First-principles data

| Crystal | Space group | System | Functional | Remark | Result |
|---|---|---|---|---|---|
| bare (100) face of MgO | - | C atom (bonded to 3 F and C; C-F 1.33 to 1.37 Å, C-C 1.53 Å) of intact adsorbed hexafluoroacetylacetone (enol), adsorbed at a surface density of 0.71 × 10¹⁴ per cm² | r2SCAN+rVV10 | at best metastable, as a reacted form is lower; a bond of the surface opens | Δz above the uppermost heavy atom of the adsorbate-free surface 3.3 Å |
| Ru(0001), with a quarter layer of O in hcp hollows (2×2) | - | band of the W-O stretch of O bonded to Ru and W (one mode per cell) at the reacting site after the step WF6 → WF5* + F*, 1.0 nm² cell | GGA-PBEsol | not checked against measurements; the product may have lower forms | out-of-plane IR intensity per cell 22 km/mol |
| (10-10) surface of GaN, capped with one OH per top-layer Ga and one H per top-layer N, after uptake of 4.1 HF per nm² | - | simulation cell with a 0.99 nm² cross-section parallel to the surface | r2SCAN+rVV10 | a rebuilt layer, which a real surface needn't reach; from a provisional projection | average F–Ga ICOHP of added F bonded to 1 Ga -6.06 eV; average covalent bond order ICOBI between F and Ga for newly added F bonded to 1 Ga 0.54 |
| 4H-silicon carbide | P63mc | vacancy-Si pair (v_{C}–Si_{C}), both on k sites of C, spin moment 0 μB in charge state +2 and 1 μB in charge state +1 | HISS | such values missed their lab check | 0 K emission peak width (FWHM) for capture of a CBM electron by the +2 charge state 0.36 eV; 0 K emission peak width (FWHM) for capture of a VBM hole by the +1 charge state 0.41 eV |